First-principles data

Q: What does PBEsol ΔSCF on r2SCAN+rVV10 geometries give for a surface Mo atom (bonded to 10 Mo, and to F of the adsorbate; level with the adsorbate-free surface's top heavy atom; one of 6 alike) beside reacted NF3 (split into N (on Mo) and 3 × F (on Mo)) on bare Mo(110) (coverage 0.89 per nm²) (remark: its lab check passed, but had no case like this; other products may be lower)?
A: The core-level Mo 3d5/2 binding energy (from the Fermi level, calibrated to one measured line) is 227.82 eV and the core-level Mo 3d5/2 binding-energy shift (relative to the substrate's own line) is -0.07 eV.